harmonic transition-state theory on rev-vdW-DF2 gives the decomposition of CH3CCHC(CH2)O* into CH2CCHC(CH2)O* and H* over Ni/Si-terminated NiSi(010) (lattice constants ordered b < a < c) (remark: this method missed its lab check on barriers) a log10 of the forward rate coefficient in s⁻¹ at 200 °C of 4.2, a log10 of the forward rate coefficient in s⁻¹ at 300 °C of 5.6, a log10 of the forward rate coefficient in s⁻¹ at 400 °C of 6.7 and a log10(k_rev/s⁻¹) at 300 °C, per site at unit coverages of 5.4. vdW-DF2 predicts that O2 adsorbed on Cu(100), with half a layer of Cl in fourfold hollows (c(2×2)) (coverage 0.99 per nm², intact) (remark: not checked against measurements) has an electronic adsorption energy ΔE_ads, exothermic negative of -0.13 eV. HSE06 predicts that the O_i–Y_Al center in corundum (Al2O3) (charge -1, spin 1/2, about C1 symmetry, nucleus: Al with 6 O at 1.84 to 2.04 Å, 1.9 Å from the atom with the most spin) (remark: this charge is never the stable one; the isotropic part lacks core polarization) has a ²⁷Al isotropic hyperfine coupling constant of -11.8 MHz and a ²⁷Al anisotropic hyperfine constant b (A∥ = a + 2b) of 0.75 MHz. PBEsol on HSE06 geometries predicts that a Tc_In center in bixbyite In2O3 (charge +1, spin 3/2, on the In site with 6 O at a mean 2.18 Å, about S6 symmetry, nucleus: O with 4 In at 2.12 to 2.23 Å, 4.08 Å from the atom with the most spin, mean of 6 alike) has a ¹⁷O hyperfine coupling (Axx + Ayy + Azz)/3 of -3.84 MHz, a ¹⁷O anisotropic HFCC A_aniso (A∥ = A_iso + 2A_aniso) of -0.41 MHz, a ¹⁷O quadrupolar coupling constant CQ of -1.29 MHz and a net unpaired spin inside the atomic Voronoi polyhedron of 0.017 electrons. ωB97M-V/SMD//B3LYP-D4 gives the aqueous oxidation of the In-Sb bond of InCl2(H2O)-SbH2 (a cluster model of InSb) by Br2 (3 further explicit waters, etchant at 1 mol/L, multistep oxidation) (remark: this method missed its lab check; includes the metal's uptake of water; the metal may hold too few waters) a reactant-complex free energy at 25 °C, referenced to the free reactants of 18.8 kJ mol⁻¹, a Gibbs energy of the intermediate relative to the separated reactants (with the bond whole and no new group other than water on the metal after the oxidant has split, 25 °C) of -181.2 kJ/mol and a ΔG of the product complex vs. separated reactants (25 °C) of -229.6 kJ mol⁻¹. ωB97M-V/SMD//B3LYP-D4 predicts that the aqueous In(OH)2(H2O)-PH2 + HF reaction (In–P cleavage, InP cluster model) (with 4 extra explicit water molecules and 1 M etchant, route where the new group first attaches to the metal) (remark: this method missed its lab check; includes the metal's uptake of water; the metal may hold too few waters) has an electronic energy of the product complex relative to the isolated reactants of -72.1 kJ mol⁻¹. r²SCAN gives F on O's site in HfSiO4 (I41/amd) (net spin 0 μB at charge +1 and 1 μB at charge 0) (remark: one charge is never the lowest (negative U)) a mass-weighted atomic displacement between the relaxed +1 and 0 charge states of 4.82 amu^½ Å and a largest shift in atomic position between the relaxed +1 and 0 charge states of 0.70 Å. r2SCAN on r2SCAN+rVV10 geometries predicts that a surface N atom (bonded to H and Si, and to C of the adsorbate; 1.2 Å below the adsorbate-free surface's top heavy atom) beside reacted CF3COOH (inserted into a surface Si-N bond) on a-Si2N2O whose surface holds 1.7 NH2, 3.4 OH and 3.4 NH per nm² (coverage 0.85 × 10¹⁴ cm⁻²) (remark: one small patch, and a learned potential made the glass; the surface is metastable, as it has a lower form; other products may be lower) has a Bader effective charge of nitrogen in the ground state of -1.61 e and a QTAIM charge of N in the presence of the core hole, including the hole's charge of -1.41 e. HSE06 band edges on the r2SCAN+rVV10 line-up predicts that a wurtzite-structured Zn0.67Mg0.33O(0001) thin film with nitrogen-terminated WN(0001) top and bottom electrodes shorted together (monodomain layer 8 cation planes thick, lower-fraction cation ordered into zigzag chains, abrupt junctions, WN (NiAs prototype) strained to be commensurate with the layer) (remark: this method missed its lab check; an electrode reconstructed; carriers spilled into the film in r2SCAN+rVV10, so barriers and fields reflect a pinned band edge, not the interface) has an n-type Schottky barrier with polarisation pointing away from the interface of 2.64 eV, an electron Schottky barrier height with polarization pointing toward the interface of 2.13 eV, a φBp at the interface where P points from the electrode into the film of 0.83 eV and an EF − EV at the interface that the polarisation points towards of 1.35 eV. GGA-PBEsol predicts that layered hexagonal (held flat) GaN with Zn on 16.7% of the cation sites and Hf on 16.7% of the cation sites (clamped to the wurtzite phase's (0001) plane at 0% biaxial strain, one quasi-random Ga32Zn8Hf8N48 cell) (remark: not checked against measurements) has an energy difference from the wurtzite film, E − E_film(wurtzite) of 353.0 meV per formula unit. HSE06 on r2SCAN geometries predicts that an O atom (neighbours Ga at 1.87 Å (which has 3 O), Zn at 1.92 Å (4 O), Zn at 2.02 Å (4 O), Zn at 2.17 Å (5 O); 3.15 Å from the defect) at an O vacancy holding one H (charge 0; as H on metal; the missing O was bonded to 2 Ga and 1 Zn; nearest metals Ga at 1.7 Å, Ga at 2.0 Å, Zn at 2.1 Å, Zn at 2.5 Å and Zn at 3.4 Å) in amorphous oxide of Ga and Zn in the atomic ratio 1:2 (remark: a learned potential made the glass; this form is never the stable one in HSE06) has a Ns↑ − Ns↓ in the atom's PAW sphere of 0.005 electrons and a p spin population ρp inside the atom's PAW sphere of 0.042 electrons. HSE06 ΔSCF on r2SCAN+rVV10 geometries gives a surface Ga atom (bonded to 3 O, and to Cl of the adsorbate; 0.2 Å below the adsorbate-free surface's top heavy atom) beside intact adsorbed HfCl4 on bare β-Ga2O3(010) (coverage 0.73 per nm²) (remark: its lab check passed, but had no case like this; the surface is metastable, as it has a lower form; its calibration, in a metal, may not carry over; at best metastable, as a reacted form is lower; a bond of the surface opens) a Ga 2p3/2 binding energy (referenced to the vacuum level of the adsorbate-free surface, calibrated to one measured line) of 1123.46 eV. r²SCAN predicts that an In atom (bonded to 6 O; 3.96 Å from the defect) at interstitial H (charge +1; as a hydroxyl; nearest metals In at 2.6 Å, In at 2.7 Å, In at 2.7 Å, Zn at 2.9 Å and Ga at 2.9 Å) in amorphous indium gallium zinc oxide with an atomic ratio of In:Ga:Zn = 5:1:6 (remark: such values missed their lab check, which had only other elements; a learned potential made the glass; includes a lasting rearrangement of the glass) has an indium-115 quadrupolar coupling C_Q of -117 MHz and a quadrupole asymmetry parameter η of 0.10. ωB97X-D3(BJ) gives the abstraction saddle point of the gas-phase reaction BCl3 + GeH3 → BCl2 + GeH3Cl (S = 1/2 pathway) a breaking B–Cl bond length of 2.30 Å, a breaking-bond B-Cl MBO of 0.44, a Ge···Cl separation in the nascent bond of 2.23 Å and a forming-bond Ge-Cl Mayer BO of 0.78. r²SCAN gives the C_i–As_C center in cubic diamond (C) (charge +2, C1 but nearly Cs symmetry, local vibrational mode: the 2nd highest of 3 found about its light atoms) a kinetic energy distribution (KED) fraction for the C atom in the defect of 0.47, an E_kin(atom)/E_kin(mode) for one C at 1.35 Å from the defect C of 0.29, an E_kin(atom)/E_kin(mode) for one C at 1.40 Å from the defect C of 0.13, an E_kin(atom)/E_kin(mode) for one C at 1.30 Å from the defect C of 0.08 and an angular deviation from ⟨111⟩ of the motion of the carbon atom in the defect of 13 degrees. HSE06 predicts that vanadium replacing Si neighboring Be replacing Si in 4H-SiC (4H polytype, charge -2, spin 1/2, on the hexagonal site of Si and the quasi-cubic site of Si, about Cs symmetry, nucleus: Si with 4 C at 1.85 to 1.89 Å, 3.15 Å from the atom with the most spin, mean of 2 alike) has a net unpaired spin inside the atomic Voronoi polyhedron of 0.006 electrons, a Ns↑ − Ns↓ in the atom's PAW sphere of 0.002 electrons and a p contribution to the site's PAW-sphere spin magnetisation of 0.003 electrons.